Relaxed structures from a DFT study of Fe on Ga's site near the interface of amorphous Al2O3 on amorphous InGaZnO4

They can include metastable forms and reference structures, such as a clean host or a free molecule. Learned potentials proposed many of the starting structures, and made any amorphous part.

A periodic cell (Al52FeGa19In20O158Zn20, charge +1), relaxed in r2SCAN:
270
Lattice="11 0 0 0 11 0 0 0 25.6374" pbc="T T T"
O 7.578 9.45 0.24
O 0.29 9.869 0.243
Fe 8.33 3.783 0.36
In 2.611 3.906 0.485
Zn 6.83 0.192 0.613
Zn 3.6 0.502 0.685
O 5.724 7.137 0.654
O 8.936 5.265 1.02
Ga 5.679 5.254 1.105
In 0.007 6.122 1.15
In 3.604 7.501 1.086
O 1.416 7.684 1.113
In 9.418 9.066 1.077
O 5.772 3.223 1.194
O 3.818 5.372 1.341
O 9.041 2.708 1.514
O 3.008 2.163 1.638
O 3.351 9.738 1.56
O 0.305 0.9 1.729
Zn 0.053 2.788 1.681
Zn 1.49 9.591 1.838
O 5.602 0.286 2.162
O 0.798 4.429 2.217
O 9.687 7.429 2.505
Ga 5.804 2.054 2.557
O 8.842 10.437 2.624
O 6.409 5.538 2.877
Zn 8.421 5.839 2.991
O 4.365 7.694 3.099
Ga 10.409 0.213 3.174
Ga 2.887 1.977 3.447
In 4.367 9.878 3.43
Zn 8.847 2.817 3.521
O 0.458 9.647 3.507
O 7.204 1.912 3.739
O 1.135 6.667 3.672
O 4.633 2.63 3.9
Zn 5.016 4.666 4.013
Ga 1.323 4.818 3.988
Ga 10.792 7.887 3.954
O 2.937 0.29 4.113
O 9.283 4.528 4.197
Zn 2.947 7.075 4.293
In 6.087 7.35 4.31
O 10.085 1.501 4.41
O 1.661 2.947 4.361
O 6.149 9.43 4.403
In 7.596 10.904 4.388
O 3.211 5.135 4.569
O 7.981 6.91 5.006
Zn 1.679 10.096 5.027
O 3.062 8.781 5.162
Ga 5.694 2.357 5.543
O 6.21 4.144 5.518
Zn 0.106 2.735 5.646
O 10.711 8.03 5.744
O 8.936 10.142 5.805
O 0.788 4.8 5.867
In 8.273 4.976 5.95
O 6.664 0.914 6.056
O 5.121 6.763 6.112
In 2.75 3.964 6.349
O 4.104 2.249 6.566
Zn 0.315 6.443 6.727
In 8.757 8.208 6.682
O 0.99 10.645 6.762
In 3.981 8.241 6.967
In 9.943 0.378 7.133
Zn 2.757 0.824 7.103
O 9.712 2.505 7.108
O 1.469 2.446 7.171
Zn 5.645 5.332 7.386
O 9.427 6.227 7.374
O 4.216 10.332 7.378
O 1.837 7.529 7.591
O 7.432 4.418 7.79
O 7.013 8.759 7.787
In 6.38 10.8 7.781
Ga 0.919 9.13 7.856
O 3.968 4.458 7.981
O 8.356 0.348 8.525
In 8.031 2.548 8.548
Ga 4.343 2.678 8.53
O 10.182 8.906 8.456
O 6.015 1.879 8.646
In 0.226 3.053 8.771
Zn 8.524 5.528 9.021
O 3.296 1.125 9.096
O 4.226 8.251 9.088
O 10.867 0.983 9.281
O 5.938 6.048 9.283
O 1.965 9.678 9.347
Ga 3.873 10.141 9.289
O 9.448 3.839 9.642
Zn 2.268 7.5 9.573
In 6.333 8.103 9.658
O 5.658 10.385 9.926
Zn 1.586 0.486 9.969
O 1.64 3.915 9.998
Ga 9.995 7.959 10.085
O 8.325 7.095 10.207
O 4.492 3.383 10.374
Ga 4.704 5.245 10.362
O 0.472 6.936 10.38
In 9.318 0.221 10.507
Zn 5.974 1.386 10.568
O 7.902 1.779 10.692
O 3.194 6.343 10.787
Ga 2.822 3.007 11.169
O 9.753 9.366 11.306
O 2.073 1.394 11.562
In 1.19 5.347 11.621
In 9.147 3.081 11.709
O 3.441 9.328 11.766
O 5.42 5.887 12.031
Zn 7.506 6.391 11.983
Ga 4.243 7.475 11.97
O 5.95 8.413 11.985
O 5.165 1.214 12.273
O 10.979 3.659 12.296
Zn 5.089 10.296 12.288
O 10.068 1.015 12.447
O 8.12 4.68 12.467
O 2.79 4.179 12.566
Ga 0.87 1.259 12.915
Ga 9.825 8.948 13.128
O 8.335 7.78 13.268
Ga 2.316 9.119 13.251
Zn 4.332 4.846 13.434
O 0.567 8.293 13.405
O 3.249 7.361 13.487
O 0.538 5.641 13.641
Ga 5.957 2.018 13.68
O 7.823 2.208 13.744
Ga 6.716 8.458 13.811
O 1.54 10.77 13.783
O 5.879 3.823 14.011
O 6.294 10.218 14.05
Al 0.057 4.008 14.097
Al 7.73 4.1 14.084
O 0.767 2.365 14.344
O 9.541 10.008 14.603
Al 0.65 7.016 14.651
In 9.326 1.118 14.785
O 9.412 3.822 14.861
O 7.454 5.616 15.055
O 3.124 9.271 15.051
O 5.723 7.63 15.226
O 4.122 5.713 15.32
Al 3.642 7.539 15.303
O 5.343 1.465 15.374
Al 1.949 10.494 15.518
O 10.228 7.304 15.642
O 1.982 6.793 15.738
Al 6.205 10.946 15.662
O 3.066 3.4 15.763
Al 5.813 5.738 15.831
O 0.686 4.263 15.979
Al 8.658 6.543 16.022
Al 1.395 2.516 16.057
Al 2.461 5.057 16.055
Al 9.845 9.048 16.135
O 7.843 0.35 16.217
O 2.259 1.009 16.271
O 8.171 8.29 16.316
O 0.527 9.722 16.303
Al 4.605 2.789 16.376
O 10.515 1.894 16.526
Al 9.789 3.594 16.673
O 5.736 4.141 16.762
O 5.543 9.772 16.785
Al 6.516 8.243 16.932
O 8.064 2.861 17.248
O 8.942 5.194 17.181
O 3.957 7.693 17.277
O 6.642 6.417 17.376
Al 7.267 4.386 17.613
O 2.785 10.228 17.731
Al 7.893 1.194 17.769
O 2.514 5.211 17.835
O 4.312 1.988 17.908
Al 4.212 9.332 17.851
O 1.549 2.605 18.026
Al 1.051 9.65 18.001
Al 2.666 1.095 18.119
Al 2.719 6.892 18.299
O 10.157 9.155 18.39
O 10.343 3.566 18.479
O 1.38 8.009 18.493
O 6.482 0.563 18.632
Al 10.881 1.809 18.598
Al 1.16 4.315 18.662
O 6.737 8.53 18.71
O 0.864 0.224 18.802
O 9.308 0.854 18.758
O 0.155 5.809 18.865
Al 9.474 5.118 19.143
Al 7.211 6.822 19.148
Al 10.709 7.514 19.163
O 7.496 4.805 19.321
O 8.963 6.908 19.271
Al 5.142 1.573 19.456
O 4.559 9.373 19.643
Al 9.485 10.319 19.605
Al 6.384 10.004 19.785
O 3.351 0.969 19.876
O 3.434 6.747 19.921
O 0.426 1.919 20.404
O 6.046 2.841 20.445
O 1.821 4.228 20.385
O 5.962 6.419 20.363
O 8.007 10.169 20.487
Al 0.974 0.216 20.685
Al 4.835 7.781 20.736
Al 6.21 4.657 20.801
O 2.111 9.802 20.846
O 5.582 0.401 20.868
O 9.816 4.818 20.869
O 0.117 7.637 20.9
Al 3.778 10.56 20.91
Al 2.921 5.474 21.038
O 10.455 10.361 21.041
Al 1.184 2.988 21.514
O 6.184 8.814 21.473
O 4.368 4.596 21.621
Al 10.972 6.002 21.656
Al 1.692 8.224 21.748
Al 6.636 1.702 21.828
O 3.597 8.158 22.026
O 1.726 6.261 22.096
Al 7.6 9.632 22.122
O 8.329 2.355 22.303
O 7.302 4.849 22.285
Al 9.053 4.167 22.355
O 0.992 0.49 22.51
O 2.616 2.531 22.563
O 0.053 3.667 22.676
O 3.858 10.962 22.726
Al 10.61 10.252 22.843
Al 4.134 3.397 22.907
O 6.989 0.116 22.994
O 9.842 5.99 23.04
O 9.064 9.083 22.987
O 5.63 2.46 23.103
Al 2.456 0.873 23.31
O 0.772 8.862 23.262
O 5.107 6.399 23.622
Al 4.178 7.845 23.639
Al 6.663 5.703 23.707
Al 5.342 10.802 23.693
Al 9.301 7.474 23.77
Al 8.718 1.742 23.939
O 10.007 0.523 24.203
O 7.628 7.123 24.232
O 5.373 9.099 24.245
O 9.273 3.566 24.4
Al 0.078 3.856 24.396
O 4.083 3.502 24.678
O 2.846 7.984 24.75
O 2.157 0.495 24.967
Al 5.74 2.668 25.009
Al 1.072 8.375 24.996
O 5.181 0.823 25.143
O 6.736 4.532 25.109
O 7.497 1.95 25.228
O 1.021 5.084 25.203
O 10.283 7.631 25.243
Al 6.57 8.182 25.198
O 0.598 2.52 25.397
Al 0.446 0.688 25.501

A periodic cell (Al52FeGa19In20O158Zn20, charge +2, net moment 1 μB), relaxed in r2SCAN:
270
Lattice="11 0 0 0 11 0 0 0 25.6374" pbc="T T T"
O 7.579 9.46 0.209
O 0.291 9.889 0.228
Fe 8.318 3.719 0.328
In 2.612 3.955 0.472
Zn 6.885 0.183 0.7
Zn 3.559 0.554 0.691
O 5.735 7.171 0.666
O 8.881 5.237 1.031
In 9.421 9.077 1.02
Ga 5.706 5.293 1.077
In 3.607 7.519 1.074
O 1.415 7.708 1.13
O 5.822 3.239 1.184
In 10.98 6.144 1.188
O 3.848 5.388 1.324
O 9.136 2.756 1.523
Zn 0.115 2.845 1.64
O 3.353 9.814 1.591
O 0.338 0.94 1.716
O 3.033 2.215 1.655
Zn 1.482 9.623 1.83
O 0.871 4.475 2.216
O 5.785 0.278 2.361
O 8.786 10.561 2.443
O 9.639 7.467 2.494
Ga 5.83 2.114 2.577
O 6.399 5.554 2.865
Zn 8.405 5.845 2.991
Ga 10.354 0.247 3.095
O 4.307 7.701 3.086
Ga 2.855 2.036 3.462
Zn 8.928 2.874 3.528
O 0.393 9.692 3.474
In 4.263 9.883 3.495
O 7.271 2.041 3.704
O 1.054 6.712 3.683
O 4.623 2.669 3.894
Zn 4.986 4.697 3.971
Ga 1.327 4.875 3.993
Ga 10.723 7.95 3.953
In 7.363 10.911 4.11
O 2.886 0.361 4.15
O 9.357 4.575 4.217
Zn 2.872 7.118 4.252
In 6.021 7.329 4.301
O 10.137 1.473 4.449
O 1.637 3.013 4.391
O 6.01 9.393 4.494
O 3.204 5.189 4.569
O 7.928 6.887 4.979
Zn 1.587 10.182 5.023
O 2.945 8.832 5.109
O 8.768 10.079 5.449
O 6.178 4.218 5.514
Ga 5.644 2.442 5.554
Zn 0.155 2.969 5.712
O 10.632 8.125 5.748
O 6.565 0.93 5.897
O 0.84 4.939 5.904
In 8.291 4.975 5.959
O 5.044 6.822 6.123
In 9.752 0.578 6.45
In 2.78 4.111 6.422
O 4.082 2.361 6.605
In 8.653 8.248 6.571
O 0.821 10.786 6.71
Zn 0.27 6.561 6.751
In 3.869 8.309 6.914
O 9.685 2.67 6.988
Zn 2.681 0.958 7.11
O 1.475 2.598 7.25
O 4.121 10.418 7.281
Zn 5.649 5.409 7.367
O 9.384 6.304 7.382
O 1.726 7.714 7.591
In 6.325 10.83 7.617
O 7.409 4.439 7.782
O 7.027 8.825 7.768
Ga 0.805 9.328 7.882
O 8.407 0.434 8.087
O 3.997 4.537 8.07
In 8.05 2.557 8.483
O 6.041 1.889 8.63
Ga 4.376 2.723 8.577
O 10.104 9.067 8.6
In 0.203 3.081 8.856
Zn 8.485 5.537 9.023
O 4.179 8.336 9.023
O 3.3 1.18 9.109
Ga 3.858 10.238 9.186
O 5.952 6.131 9.255
O 1.941 9.79 9.334
O 10.931 1.121 9.515
Zn 2.266 7.652 9.555
In 6.301 8.175 9.639
O 9.375 3.804 9.671
O 5.682 10.387 9.761
In 9.346 10.901 9.909
Zn 1.627 0.54 10.118
O 1.606 3.924 10.136
Ga 9.995 7.914 10.119
O 8.325 7.093 10.216
Ga 4.707 5.292 10.3
O 4.5 3.433 10.397
O 0.511 6.955 10.352
Zn 6.078 1.22 10.531
O 8.03 1.445 10.545
O 3.214 6.424 10.733
Ga 2.87 3.022 11.245
O 9.786 9.395 11.276
In 1.359 5.471 11.607
O 2.217 1.385 11.706
In 9.019 2.83 11.706
O 3.382 9.344 11.826
O 5.909 8.497 11.938
O 5.447 5.925 11.985
Zn 7.529 6.308 11.958
Ga 4.255 7.519 11.954
O 5.2 1.217 12.218
O 10.873 3.411 12.371
O 8.16 4.582 12.414
Zn 4.976 10.326 12.413
O 2.829 4.255 12.591
O 10.195 1.163 12.755
Ga 1.036 1.215 13.082
Ga 9.804 8.915 13.062
O 8.304 7.763 13.19
Ga 2.286 9.064 13.317
Zn 4.393 4.916 13.429
O 0.547 8.204 13.355
O 0.42 5.527 13.502
O 3.265 7.295 13.465
Ga 5.928 2.025 13.662
O 7.795 2.163 13.658
Ga 6.698 8.446 13.761
O 1.526 10.682 13.926
O 5.898 3.829 13.995
Al 7.756 4.064 14.056
O 6.244 10.197 14.056
Al 0.068 3.92 14.156
O 1.061 2.469 14.359
O 9.533 9.968 14.528
Al 0.604 6.889 14.567
In 9.309 1.103 14.8
O 9.414 3.699 14.871
O 7.495 5.578 15.032
O 3.129 9.187 15.081
O 5.762 7.606 15.209
O 4.16 5.685 15.346
Al 3.646 7.473 15.304
O 5.344 1.459 15.363
O 1.962 6.705 15.627
O 10.197 7.21 15.554
Al 1.982 10.394 15.681
Al 6.186 10.928 15.666
O 3.101 3.389 15.849
Al 5.86 5.704 15.832
O 0.674 4.257 16.003
Al 9.86 8.971 15.98
Al 1.45 2.497 16.107
Al 2.479 5.03 16.076
Al 8.639 6.493 16.079
O 7.837 0.31 16.204
O 2.282 0.971 16.312
O 8.222 8.277 16.339
Al 4.628 2.757 16.422
O 0.473 9.643 16.376
O 10.562 1.854 16.487
Al 9.811 3.535 16.697
O 5.775 4.107 16.775
O 5.536 9.744 16.79
Al 6.555 8.242 16.927
O 8.945 5.12 17.194
O 8.09 2.777 17.258
O 6.708 6.414 17.346
O 3.947 7.634 17.277
Al 7.302 4.293 17.634
O 2.738 10.127 17.678
Al 7.915 1.117 17.785
O 2.509 5.204 17.845
Al 4.201 9.278 17.848
O 4.324 1.922 17.931
O 1.563 2.578 18.058
Al 0.984 9.564 18.096
Al 2.658 1.032 18.151
Al 2.747 6.856 18.357
O 10.341 3.499 18.503
Al 10.907 1.768 18.645
O 1.391 7.928 18.566
O 10.221 9.086 18.614
O 6.501 0.51 18.653
Al 1.172 4.292 18.675
O 6.771 8.507 18.712
O 0.905 0.199 18.834
O 9.343 0.791 18.762
O 0.136 5.735 18.904
Al 7.226 6.792 19.146
Al 9.475 5.041 19.214
O 7.483 4.735 19.332
O 8.962 6.826 19.325
Al 10.715 7.429 19.289
Al 5.139 1.499 19.477
O 4.567 9.327 19.637
Al 9.489 10.287 19.68
Al 6.398 9.96 19.803
O 3.366 0.87 19.888
O 3.473 6.718 19.961
O 5.969 6.388 20.342
O 1.886 4.229 20.374
O 0.463 1.904 20.451
O 6.012 2.794 20.456
O 8.003 10.173 20.535
Al 0.986 0.189 20.73
Al 4.86 7.753 20.749
Al 6.175 4.621 20.779
O 5.592 0.345 20.898
O 9.789 4.703 20.94
O 2.08 9.75 20.866
O 0.125 7.46 21.02
Al 3.772 10.459 20.956
Al 2.967 5.459 21.082
O 10.455 10.368 21.106
Al 1.299 2.978 21.5
O 6.212 8.773 21.481
O 4.405 4.566 21.643
Al 6.622 1.66 21.815
Al 0.072 5.768 21.814
Al 1.679 8.158 21.784
O 3.625 8.226 22.013
O 1.837 6.253 22.184
Al 7.607 9.608 22.158
O 8.291 2.346 22.272
O 7.211 4.848 22.292
Al 8.895 4.187 22.385
O 2.705 2.451 22.517
O 1.01 0.465 22.554
O 0.401 3.93 22.66
O 3.886 10.927 22.77
Al 4.167 3.354 22.91
Al 10.621 10.226 22.883
O 7.034 0.116 23.044
O 9.075 9.059 23.011
O 5.637 2.384 23.137
O 9.804 5.906 23.105
Al 2.486 0.844 23.319
O 0.777 8.838 23.286
O 5.059 6.44 23.629
Al 4.169 7.907 23.636
Al 6.606 5.74 23.701
Al 5.372 10.837 23.747
Al 9.302 7.437 23.764
Al 8.685 1.682 23.883
O 9.998 0.514 24.202
O 7.608 7.136 24.204
O 9.305 3.526 24.267
O 5.38 9.126 24.254
Al 0.096 3.923 24.358
O 4.087 3.484 24.679
O 2.854 8.037 24.769
O 2.163 0.52 24.981
Al 5.741 2.668 25.025
Al 1.072 8.376 25.012
O 6.722 4.569 25.079
O 5.225 0.819 25.244
O 7.53 1.984 25.237
O 0.996 5.133 25.244
O 10.28 7.62 25.247
Al 6.571 8.196 25.185
O 0.606 2.557 25.345
Al 0.443 0.72 25.482

A periodic cell (Al52FeGa19In20O158Zn20, charge +3), relaxed in r2SCAN:
270
Lattice="11 0 0 0 11 0 0 0 25.6374" pbc="T T T"
O 7.584 9.431 0.186
O 0.292 9.842 0.23
Fe 8.37 3.857 0.332
In 2.682 3.944 0.483
Zn 6.848 0.134 0.718
Zn 3.509 0.537 0.673
O 5.751 7.143 0.683
In 9.416 9.035 1.026
Ga 5.7 5.265 1.125
O 8.877 5.32 1.053
In 3.627 7.52 1.087
O 1.439 7.686 1.123
O 5.736 3.196 1.185
In 0.027 6.131 1.188
O 9.057 2.8 1.437
O 3.847 5.388 1.368
O 3.345 9.799 1.586
O 0.218 0.883 1.702
O 2.917 2.186 1.657
Zn 0.174 2.768 1.657
Zn 1.474 9.598 1.837
O 0.769 4.438 2.244
O 5.763 0.245 2.371
O 9.659 7.444 2.509
O 8.766 10.48 2.473
Ga 5.848 2.084 2.58
O 6.403 5.516 2.896
Ga 10.321 0.182 3.138
Zn 8.401 5.893 3.08
O 4.313 7.688 3.101
Ga 2.861 2.017 3.484
Zn 8.949 2.854 3.543
O 0.407 9.662 3.49
In 4.259 9.864 3.503
O 7.322 1.982 3.649
O 1.075 6.684 3.666
O 4.635 2.634 3.9
Zn 4.992 4.667 4.011
Ga 1.307 4.85 4.009
Ga 10.747 7.92 3.966
O 2.876 0.334 4.147
In 7.361 10.871 4.132
O 9.358 4.555 4.215
Zn 2.887 7.085 4.273
In 6.01 7.311 4.344
O 1.62 2.991 4.383
O 10.131 1.444 4.457
O 5.998 9.371 4.521
O 3.2 5.153 4.582
O 7.922 6.843 4.998
O 2.945 8.802 5.129
Zn 1.592 10.157 5.053
O 6.19 4.172 5.544
O 8.775 10.064 5.48
Ga 5.611 2.41 5.594
Zn 0.151 2.93 5.716
O 10.632 8.088 5.755
O 6.555 0.907 5.891
O 0.831 4.921 5.915
In 8.323 4.916 5.996
O 5.023 6.789 6.15
In 2.764 4.098 6.449
In 9.74 0.57 6.496
O 4.053 2.337 6.621
In 8.662 8.227 6.597
O 0.813 10.761 6.731
Zn 0.279 6.544 6.784
In 3.859 8.292 6.948
O 9.63 2.684 6.951
Zn 2.665 0.926 7.146
O 1.453 2.568 7.241
O 4.119 10.395 7.318
Zn 5.664 5.394 7.393
O 9.391 6.278 7.392
O 1.719 7.699 7.623
In 6.329 10.815 7.633
O 7.405 4.446 7.821
O 7.012 8.799 7.766
Ga 0.791 9.314 7.921
O 8.402 0.426 8.134
O 4.008 4.517 8.076
In 8.056 2.556 8.529
O 6.042 1.874 8.622
Ga 4.374 2.701 8.595
O 10.087 9.052 8.624
In 0.218 3.083 8.863
O 3.298 1.162 9.125
Zn 8.518 5.53 9.05
O 4.168 8.314 9.06
Ga 3.856 10.216 9.235
O 5.927 6.125 9.275
O 1.931 9.772 9.363
O 10.917 1.115 9.491
Zn 2.244 7.617 9.592
O 9.405 3.811 9.662
In 6.308 8.166 9.655
O 5.693 10.375 9.782
In 9.334 10.926 9.992
Zn 1.61 0.53 10.114
O 1.667 3.939 10.058
O 8.31 7.086 10.233
Ga 9.978 7.927 10.163
Ga 4.665 5.281 10.297
O 4.515 3.418 10.405
O 0.482 6.945 10.371
Zn 6.096 1.232 10.536
O 8.041 1.509 10.575
O 3.189 6.403 10.764
Ga 2.863 3.031 11.215
O 9.755 9.39 11.325
In 1.192 5.387 11.628
O 2.148 1.43 11.681
In 9.153 2.816 11.761
O 3.418 9.354 11.79
O 5.434 5.895 11.997
Zn 7.54 6.318 11.981
Ga 4.245 7.51 11.955
O 5.93 8.45 11.952
O 5.213 1.21 12.215
O 10.897 3.742 12.284
O 8.145 4.572 12.399
Zn 5.016 10.314 12.411
O 2.829 4.265 12.567
O 10.124 1.07 12.749
Ga 0.942 1.252 13.039
Ga 9.82 8.972 13.143
O 8.338 7.759 13.233
Ga 2.314 9.11 13.287
Zn 4.372 4.923 13.427
O 0.57 8.293 13.409
O 3.281 7.346 13.486
Ga 5.947 2.038 13.642
O 7.806 2.201 13.711
O 0.581 5.652 13.653
Ga 6.729 8.447 13.781
O 1.587 10.757 13.861
O 5.896 3.853 13.969
O 6.274 10.201 14.043
Al 0.077 4.031 14.102
Al 7.77 4.079 14.064
O 1.014 2.533 14.304
Al 0.67 7.026 14.671
O 9.525 9.948 14.654
In 9.314 1.068 14.783
O 9.441 3.802 14.846
O 7.491 5.6 15.033
O 3.183 9.255 15.057
O 5.755 7.622 15.216
O 5.335 1.472 15.331
O 4.155 5.711 15.328
Al 3.686 7.529 15.309
Al 2.018 10.468 15.589
Al 6.191 10.947 15.647
O 2.017 6.8 15.744
O 10.255 7.271 15.669
O 3.097 3.425 15.809
Al 5.852 5.725 15.824
O 0.687 4.283 16.037
Al 8.678 6.522 16.032
Al 1.443 2.537 16.062
Al 2.477 5.068 16.078
O 7.822 0.353 16.205
Al 9.876 9.011 16.172
O 2.297 1.02 16.279
O 8.197 8.26 16.343
O 0.567 9.684 16.311
Al 4.625 2.781 16.377
O 10.565 1.884 16.458
Al 9.836 3.581 16.66
O 5.78 4.115 16.733
O 5.565 9.772 16.789
Al 6.537 8.236 16.927
O 8.101 2.834 17.25
O 8.962 5.169 17.186
O 3.996 7.681 17.295
O 6.662 6.402 17.369
Al 7.297 4.353 17.606
O 2.808 10.206 17.699
Al 7.908 1.173 17.764
O 4.346 1.965 17.901
O 2.529 5.21 17.859
Al 4.244 9.323 17.86
O 1.573 2.586 18.044
Al 1.075 9.622 18.006
Al 2.692 1.084 18.118
Al 2.756 6.884 18.314
O 10.171 9.123 18.369
O 10.362 3.533 18.478
O 1.401 7.983 18.508
Al 10.911 1.785 18.602
O 6.509 0.546 18.661
O 9.339 0.815 18.727
Al 1.177 4.293 18.666
O 6.749 8.515 18.716
O 0.9 0.198 18.805
O 0.167 5.776 18.918
Al 9.478 5.078 19.149
Al 7.226 6.804 19.136
Al 10.722 7.49 19.155
O 7.501 4.786 19.316
O 8.979 6.88 19.282
Al 5.156 1.551 19.447
Al 9.497 10.284 19.587
O 4.583 9.376 19.66
Al 6.409 9.99 19.792
O 3.403 0.94 19.875
O 3.464 6.726 19.937
O 0.431 1.883 20.411
O 6.034 2.854 20.421
O 1.823 4.196 20.402
O 5.993 6.416 20.378
O 8.031 10.14 20.499
Al 0.984 0.182 20.684
Al 4.85 7.766 20.74
Al 6.226 4.661 20.794
O 5.638 0.401 20.92
O 9.804 4.758 20.879
O 0.134 7.626 20.89
O 2.138 9.783 20.858
Al 3.798 10.541 20.934
Al 2.936 5.441 21.038
O 10.477 10.307 21.017
Al 1.163 2.963 21.526
O 6.187 8.807 21.495
O 4.385 4.574 21.642
Al 10.976 5.977 21.608
Al 1.716 8.188 21.743
Al 6.612 1.76 21.765
O 3.614 8.134 22.032
O 1.732 6.234 22.079
Al 7.634 9.556 22.114
O 8.3 2.282 22.344
O 7.307 4.786 22.297
Al 9.068 4.08 22.385
O 0.987 0.444 22.512
O 2.602 2.514 22.578
O 0.003 3.595 22.697
Al 10.634 10.173 22.812
O 3.874 10.955 22.757
Al 4.137 3.356 22.906
O 9.888 5.98 23.008
O 9.095 9.008 22.954
O 7.102 0.053 23.108
O 5.612 2.364 23.115
Al 2.442 0.854 23.308
O 0.799 8.813 23.26
Al 4.195 7.83 23.642
Al 6.692 5.679 23.704
O 5.14 6.391 23.662
Al 5.356 10.797 23.735
Al 8.422 1.239 23.808
Al 9.334 7.426 23.764
O 9.939 0.369 24.156
O 7.659 7.089 24.23
O 5.383 9.085 24.241
Al 0.072 3.881 24.403
O 9.261 3.882 24.462
O 4.119 3.476 24.677
O 2.87 7.976 24.762
O 2.1 0.527 24.968
Al 5.756 2.613 25.035
Al 1.092 8.35 24.996
O 6.765 4.539 25.148
O 5.189 0.775 25.231
O 7.516 1.906 25.196
O 1.067 5.047 25.242
O 10.312 7.583 25.247
Al 6.579 8.148 25.175
O 0.436 2.473 25.356
Al 0.354 0.657 25.454
